Calculated properties

Compound; Space group; System; Theory; Remark; Result
In1 Mg2 Sr3(0001) surface; P-3m1, No. 164; outermost layer Mg, subsurface Sr and Mg; r2SCAN; -; work function 3.08 eV
ordered Ba1.5Ca0.5Si; Ibam, No. 72; Vac(Ca) defect, growth conditions most conducive to defect formation; r²SCAN with HSE06 band edges; further charges may be stable; formation energy with Fermi level in mid gap 1.69 eV